compound & symmetry & theory & energy of formation [eV/atom] \\
\hline
C49 HfGe$_{2}$ & - & DFT (PBEsol) & -0.6 \\
monoclinic Ca$_{2}$AgInS$_{4}$ & Cm, no. 8 & DFT (PBEsol) & -1.2 \\
orthorhombic NbRh$_{2}$ & Cmmm, no. 65 & DFT (PBEsol) & -0.5 \\
Sc3Zr & P4/mmm & DFT-LDA & 0.0 \\